Q: What does r²SCAN give for tetragonal Ba₂IrZn₃Sn₄ (P4̄m2, No. 115)?
A: The colour CIELAB (L*) is 81, the colour CIELAB (a*) is -3, the colour CIELAB (b*) is 11 and the colour CIELAB (C*) is 11.

Task: estimate the r²SCAN+rVV10 result for monoclinic YCI (C2/m, No. 12).
Answer: colour CIELAB (L*) 55, colour CIELAB (a*) 16, colour CIELAB (b*) 4 and colour CIELAB (C*) 17

Q: What does r²SCAN give for orthorhombic Ba₂AgGa₃ (Fmmm, No. 69)?
A: The colour CIELAB (L*) is 73, the colour CIELAB (a*) is 11, the colour CIELAB (b*) is 10 and the colour CIELAB (C*) is 15.

Q: What does r²SCAN give for monoclinic Pd₂Au₃In₂ (C2/m, No. 12)?
A: The colour CIELAB (L*) is 81, the colour CIELAB (a*) is 5, the colour CIELAB (b*) is 7 and the colour CIELAB (C*) is 9.

Task: estimate the r²SCAN result for tetragonal Y₂Rh₅Al₂Sn (P4/mbm, No. 127).
Answer: colour CIELAB (L*) 79, colour CIELAB (a*) -1, colour CIELAB (b*) 13 and colour CIELAB (C*) 13

Task: estimate the r²SCAN result for tetragonal ScMg₃ (P4/mmm, No. 123).
Answer: colour CIELAB (L*) 79, colour CIELAB (a*) 3, colour CIELAB (b*) -4 and colour CIELAB (C*) 5

Q: What does r²SCAN give for monoclinic Sr₂MgPt₂In₃ (Cm, No. 8)?
A: The colour CIELAB (L*) is 75, the colour CIELAB (a*) is 2, the colour CIELAB (b*) is -3 and the colour CIELAB (C*) is 3.

Q: What does r²SCAN give for tetragonal MoCrCo₂ (P4/mmm, No. 123)?
A: The colour CIELAB (L*) is 83, the colour CIELAB (a*) is 1, the colour CIELAB (b*) is -1 and the colour CIELAB (C*) is 1.

Q: What does r²SCAN give for cubic Sc₆Ni₁₃Ga₄ (Im3̄m, No. 229)?
A: The colour CIELAB (L*) is 82, the colour CIELAB (a*) is 2, the colour CIELAB (b*) is 4 and the colour CIELAB (C*) is 4.

Task: estimate the r²SCAN result for orthorhombic Nb₂Co₃Ni₃ (Pmmm, No. 47).
Answer: colour CIELAB (L*) 85, colour CIELAB (a*) 1, colour CIELAB (b*) 0.00 and colour CIELAB (C*) 1

Task: estimate the r²SCAN result for Zr3Ru2Zn (P4/mmm).
Answer: colour CIELAB (L*) 79, colour CIELAB (a*) 0.00, colour CIELAB (b*) 5 and colour CIELAB (C*) 5

Task: estimate the r²SCAN result for tetragonal Ti₂Ni₂Pt (P4/mbm, No. 127).
Answer: colour CIELAB (L*) 77, colour CIELAB (a*) 0.00, colour CIELAB (b*) -4 and colour CIELAB (C*) 4

Q: What does r²SCAN+rVV10 give for SrAu2Te2 (P-3m1)?
A: The colour CIELAB (L*) is 66, the colour CIELAB (a*) is 0.00, the colour CIELAB (b*) is -4 and the colour CIELAB (C*) is 4.

Q: What does r²SCAN give for tetragonal Ta₂NbRh (P4/mmm, No. 123)?
A: The colour CIELAB (L*) is 83, the colour CIELAB (a*) is 0.00, the colour CIELAB (b*) is 6 and the colour CIELAB (C*) is 6.

Task: estimate the r²SCAN result for tetragonal Mg₁₂CuIn₃ (P4/mmm, No. 123).
Answer: colour CIELAB (L*) 93, colour CIELAB (a*) 3, colour CIELAB (b*) 0.00 and colour CIELAB (C*) 3

Q: What does r²SCAN give for tetragonal TbNi₄P₂ (P4₂/mnm, No. 136)?
A: The colour CIELAB (L*) is 75, the colour CIELAB (a*) is 3, the colour CIELAB (b*) is 8 and the colour CIELAB (C*) is 9.